Within DFT-PBEsol, monoclinic YScTa2O8 [P2, No. 3] (remark: doubtful) is found to have a hole effective mass m_h* harmonically averaged over directions of 2.700 m_0. monoclinic ordered MoS0.5Se1.5 [Cm, No. 8] was studied in r2SCAN+rVV10, where its hole effective mass m_h* harmonically averaged over directions equals 0.799 m_0. monoclinic TlAg3Se2 [C2/m, No. 12] was studied in DFT-PBEsol, where its hole effective mass m_h* harmonically averaged over directions equals 0.201 m_0. Within DFT-r2SCAN, orthorhombic ordered Sn0.5Ge0.5Se0.5Te0.5 [Pmc21, No. 26] is found to have a hole effective mass m_h* harmonically averaged over directions of 0.307 m_0. An ultrathin sheet of monoclinic W2MoS5Te [Cm, No. 8] (2 ML) was studied in GLLB-SC, where its hole effective mass m_h* harmonically averaged over directions equals 1.397 m_0. Within DFT (LDA), alpha-Si3N4 [P31c, No. 159] (remark: doubtful) is found to have a hole effective mass m_h* harmonically averaged over directions of 1.381 m_0. Within DFT-r2SCAN, orthorhombic YScAl2N4 [Pmmm, No. 47] is found to have a hole effective mass m_h* harmonically averaged over directions of 0.391 m_0. rhombohedral ordered Zn0.75Cd0.25Cl2 [R-3m, No. 166] was studied in LDA (VWN) (remark: doubtful), where its hole effective mass m_h* harmonically averaged over directions equals 1.362 m_0. Within DFT-PBE, monoclinic ordered Zn0.4Cd0.6S0.2Se0.4Te0.4 [Cm, No. 8] (remark: doubtful) is found to have a hole effective mass m_h* harmonically averaged over directions of 0.480 m_0. In2SeS [Pmn21] was studied in DFT-PBEsol, where its hole effective mass m_h* harmonically averaged over directions equals 0.597 m_0. Within DFT-PBEsol, rhombohedral ordered Si0.5Ge2.5N4 [R-3m, No. 166] is found to have a hole effective mass m_h* harmonically averaged over directions of 0.748 m_0 and a formation energy referenced to the Fd-3m phases of Si3N4 and Ge3N4 of -0.468 meV per atom. Within optB88-vdW, triclinic ordered MgGe0.5Sn0.25Si0.25N2 [P1, No. 1] (remark: doubtful) is found to have a hole effective mass m_h* harmonically averaged over directions of 0.607 m_0. Within SCAN, an ultrathin sheet of hexagonal ordered GaTe0.5Se0.5 [P63mc, No. 186] (2 ML) is found to have a hole effective mass m_h* harmonically averaged over directions of 0.199 m_0. monoclinic ScGa2PO7 [Cm, No. 8] was studied in DFT-PBEsol (remark: doubtful), where its hole effective mass m_h* harmonically averaged over directions equals 4.746 m_0. Within PBEsol+D3(BJ), tetragonal NaAgAu2F8 [I422, No. 97] (remark: doubtful) is found to have a hole effective mass m_h* harmonically averaged over directions of 5.774 m_0. Within PBE+D3(BJ), an ultrathin sheet of monoclinic ordered Sb2Se0.5Te2.5 [Cm, No. 8] (1L) (remark: doubtful) is found to have a hole effective mass m_h* harmonically averaged over directions of 0.232 m_0. orthorhombic ordered Ba0.5Sr0.5Zr0.5Ti0.5O3 [Pmm2, No. 25] was studied in DFT-PBEsol, where its hole effective mass m_h* harmonically averaged over directions equals 1.312 m_0 and its maximum phonon frequency at Γ (simulation cell) equals 781.3 cm⁻¹. Within DFT-PBE, orthorhombic KAgAlF5 [Pmmm, No. 47] (remark: doubtful) is found to have a hole effective mass m_h* harmonically averaged over directions of 4.956 m_0. InGaAl2Se6 [R3] was studied in DFT-PBEsol (remark: doubtful: the gap is so narrow that the bands may be inverted), where its hole effective mass m_h* harmonically averaged over directions equals 0.478 m_0. monoclinic Mg2Ti3SnO10 [Cm, No. 8] was studied in DFT-PBE (remark: doubtful), where its hole effective mass m_h* harmonically averaged over directions equals 1.139 m_0. Within r2SCAN+D3(BJ), monoclinic BiSbS3 [C2/m, No. 12] is found to have a hole effective mass m_h* harmonically averaged over directions of 0.297 m_0. cubic ordered BaZr0.5Ti0.5O3 [Fm-3m, No. 225] was studied in mBJ (remark: doubtful), where its hole effective mass m_h* harmonically averaged over directions equals 1.458 m_0. Within PBEsol+D3(BJ), monoclinic ordered Al0.5In0.5B3N4 [Cm, No. 8] (remark: doubtful) is found to have a hole effective mass m_h* harmonically averaged over directions of 0.858 m_0. monoclinic YLaGe2O7 [C2, No. 5] was studied in DFT-PBE, where its hole effective mass m_h* harmonically averaged over directions equals 2.024 m_0.